Simulation summary

Within r2SCAN+SOC, a neutral Ru antisite on the Cu site in Ru₂NiCu [P4/mmm, No. 123] (vs. pure elements, 36 atoms/cell) is found to have an energy of formation of -0.21 eV.
Within r2SCAN, the (010) surface of Pb2HgS2I2 [C2/m] (8.9 Å film) is found to have a calculated direct band gap of 2.506 eV.
The (100) surface of BaAuSn [Imm2] (7.4 Å film) was studied in r2SCAN, where its work function φ equals 3.02 eV.
Y₅Sc₃As₂P₆ [R3̄m, No. 166] was studied in PBEsol, where its Voigt–Reuss–Hill shear modulus equals 59.75 GPa, its E_VRH equals 147.7 GPa, its single-crystal elastic constant C11 equals 168.6 GPa, its single-crystal elastic constant C12 equals 47.22 GPa, its single-crystal elastic constant C13 equals 63.95 GPa and its single-crystal elastic constant C33 equals 150.9 GPa.
Within HISS+SOC, the (101) HfTaGe surface [P4/nmm, No. 129] (10.2 Å thick film) is found to have a work function φ of 3.52 eV.
Within TM, Pu₂ZnGa₃ [R3̄m, No. 166] (remark: doubtful: it includes the strain energy of another functional's geometry) is found to have an energy of mixing ΔE_mix (reference states: PuZn₂ and PuGa₂, both in space group Fd3̄m) of -22.94 meV/atom.
Rb substituting for K (site 2 of 2) in K2LaYO4 [P2/m] (1 in 8) was studied in PBEsol, where its energy of substitution equals 0.27 eV.
the (110) SrLaCoH₆ surface [F4̄3m, No. 216] (7.7 Å thick film) was studied in r2SCAN, where its near-Fermi-level density of states (DOS, window half-width ≈ 0.2 eV) equals 0.191 states/eV per atom, its electron spin polarization in an energy window around EF equals 98.88 % and its highest spin moment of any atom equals 1.324 μ_B.